Computed values

When ThZr2GeO8 (space group Cm) is calculated with r2SCAN, the computed minimum direct band gap is 4.82 eV.
We ran HSE06 on monoclinic TbInF4 (space group Cm) (remark: 4f levels left out) and found that its computed minimum direct band gap is 3.22 eV.
We ran r²SCAN+U on GeW2O6 (space group C2/c) and found that its computed minimum direct band gap is 0.21 eV.
We ran r²SCAN+U on tetragonal SrCu2O2 (space group I4_1/amd) and found that its computed minimum direct band gap is 2.44 eV. Experimentally, it has a band gap of 3.3 eV (tetragonal, direct).
When orthorhombic GaSbTe (space group Pnma) is calculated with HSE06, the computed minimum direct band gap is 0.94 eV.
When tetragonal HgZnSi2As4 (space group I-4) is calculated with HSEsol, the computed minimum direct band gap is 1.54 eV, the computed band gap with SOC is 1.44 eV, the ρ is 5.83 g/cm^3 and the ΔE vs. competing phases is 6 meV/atom.
When tetragonal CuHgZnGaTe4 (space group I-4) is calculated with HSE06, the computed minimum direct band gap is 0.97 eV.
When monoclinic ZrIBr (space group Cm) is calculated with HSE06, the computed minimum direct band gap is 1.06 eV.
When YWN3 (space group Pna21) is calculated with r²SCANh, the computed minimum direct band gap is 2.30 eV, the computed band gap with SOC is 2.13 eV, the ρ is 8.73 g/cm^3 and the ΔE vs. competing phases is 38 meV/atom.
We ran HSE06+D3 on rhombohedral PbCdTeSe (space group R3m) and found that its computed minimum direct band gap is 1.36 eV and its ρ is 8.10 g/cm^3.
When cubic PaCoSn (space group F-43m) is calculated with HSE06, the computed minimum direct band gap is 1.41 eV.
When hexagonal InGaO3 is calculated with HSE06, the computed minimum direct band gap is 3.49 eV and the computed band gap with SOC is 3.26 eV. In experiments on InGaO3 (β-Ga2O3 type, C2/m), the band gap is 3.3 eV (approximate).